adsorbate-free Cu(100) surface, ordered monolayer of the phosphonic acid C11H26NO3P (R-PO(OH)2 → RPO3H* + ½ H2, R = 11-aminoundecyl), grafting density 3.94 molecules/nm², 1 per simulation cell | rev-vdW-DF2 | tail gauche bond count 0 per cell | average number of bonds anchoring the adsorbate to the surface 3 per molecule | bond length ⟨r(O_mol–Cu_surf)⟩ 2.12 Å